Computed values

Iridium incorporated on the silicon sublattice in α-quartz SiO2 (charge 0, spin 3/2, about C1 symmetry, nucleus: Si with 4 O at 1.61 to 1.62 Å, 3.19 Å from the atom with the most spin) was studied in r²SCAN on HSE06 geometries (remark: the isotropic part lacks core polarization), where its ²⁹Si isotropic hyperfine coupling constant equals -3.53 MHz and its axial spin-dipolar term b of the ²⁹Si A-tensor (A∥ = a_iso + 2b) equals -0.76 MHz.
Within HSE06, oxygen atom replacing sulfur in a free-standing 2H-MoS2 monolayer is found to have a charge state with the lowest formation energy at midgap EF of 0.00 e and an only stable charge state q of 0.00 e.
Within ωB97M-V/SMD//B3LYP-D4 with 12 explicit outer waters, aqueous [NbO(C2H4NO2)(OH)3]⁻ (octahedral, singlet, ligand bound by 1 amine N and 1 carboxyl O; ligand, in any protonation state: glycinate) is found to have a Σq_IAO(outer H2O) of -0.27 e.
Within PBEsol ΔSCF on HSE06 geometries, a C atom (bonded to 1 C at 1.29 Å and 3 Si at 1.95 to 2.04 Å; bonded to the added C; 3.4 Å into the 4H-SiC from the interface at the C face (000-1) of 4H-SiC) at interstitial C (charge +2; 2.3 Å into the 4H-SiC from the interface at the C face (000-1) of 4H-SiC) in a stack of SiO2/4H-SiC (polar faces) (remark: atoms' shifts narrowly missed their lab check; one small model of the interface; a final state kept from drawing electrons into an empty level) is found to have an EB(C 1s, with defect) − EB(C 1s, same atom without defect) of 2.67 eV, a C 1s ΔBE, initial-state part (with defect minus without, same atom) of 2.75 eV and a C 1s chemical shift due to final-state effects, relative to the same atom in the defect-free system of -0.08 eV.
gaseous S(OMe)2 (name: dimethoxosulfur) was studied in ωB97M-V//ωB97X-D3(BJ), where its S 3p character of the orbital vacated on vertical ionization equals 78 %, its O 2p character of the orbital vacated on vertical ionization equals 14 % and its RMS radius of the orbital vacated by vertical ionization equals 1.5 Å.
Bi-doped 3C-SiC (F-43m, 7.6×10²⁰ cm⁻³, 1.56% of C sites substituted) (periodic neutral impurities, r2SCAN lattice of the undoped host, spin-orbit coupling neglected) was studied in LAK on r²SCAN geometries (remark: not checked against measurements), where its EF − EC (undoped host with the same number of electrons in jellium) equals 0.411 eV.
a lone rhodium adatom at an A step on Rh(111) whose edge has bismuth in every second site was studied in transition-state theory on r²SCAN+rVV10 with PBEsol's prefactor (remark: this method missed its lab check on barriers; the adatom is metastable, as it's lower once it enters or rearranges the surface; the slab's magnetism may be an artefact; the added element's arrangement is assumed), where its interlayer mass-transport rate per path, hopping mechanism, downward, at 25 °C equals 1.9e-11 s⁻¹, its interlayer mass-transport rate per path, hopping mechanism, downward, at 100 °C equals 8e-07 s⁻¹, its interlayer mass-transport rate per path, hopping mechanism, downward, at 250 °C equals 0.15 s⁻¹ and its interlayer mass-transport rate per path, hopping mechanism, downward, at 400 °C equals 120 s⁻¹.
The band of the Si-H stretch of SiH bonded to three C (the lower in wavenumber of 2 such; 2 modes per cell) at the reacting site after the step Si-H* + HfCl4 → Si-HfCl3* + HCl on 4H-SiC(0001), with one H on each top Si atom (1.0 nm² cell) was studied in r²SCAN+rVV10 (remark: the product may have lower forms), where its harmonic wavenumber of the lowest mode in the band equals 1987 cm-1, its harmonic frequency ω of the band's highest-frequency mode equals 2007 cm-1, its ω_harm for an E-field along the surface normal equals 2005 cm-1 and its harmonic wavenumber ν̃ probed by an in-plane electric field equals 1999 cm-1.